Calculated properties

[hybrid DFT (HSE06)] monoclinic Ga2O3, (Li_Ga–Ti_Ga) defect complex, charge 0, spin 1/2, on the Ga site with 4 O at a mean 1.84 Å and the Ga site with 6 O at a mean 2.00 Å, about C1 symmetry, nucleus: Ga with 6 O at 1.92 to 2.08 Å, 2.01 Å from the atom with the most spin (remark: the isotropic part lacks core polarization): A_iso(⁶⁹Ga) = -56.9 MHz, dipolar hyperfine coupling T(⁶⁹Ga) (A∥ = A_iso + 2T) = -0.44 MHz
[DD-PBE0 on HSE06 geometries] wurtzite GaN (space group P63mc), As on N's site next to Fe on Ga's site, charge 0, spin 5/2, about C3v symmetry, nucleus: Ga with 4 N at 1.94 to 1.97 Å, 4.71 Å from the atom with the most spin (remark: the isotropic part lacks core polarization): A_iso(⁶⁹Ga) = 4.28 MHz, dipolar hyperfine coupling T(⁶⁹Ga) (A∥ = A_iso + 2T) = 0.58 MHz
[PBEsol on HSE06 geometries] zinc-blende GaP (space group No. 216), point defect Sn_P, charge 0, spin 1/2, about C1 symmetry, nucleus: Ga with 3 P at 2.35 to 2.36 Å and 1 Sn at 2.52 Å, 2.52 Å from the atom with the most spin (remark: the isotropic part lacks core polarization): A_iso(⁶⁹Ga) = -31.0 MHz, dipolar hyperfine coupling T(⁶⁹Ga) (A∥ = A_iso + 2T) = -0.81 MHz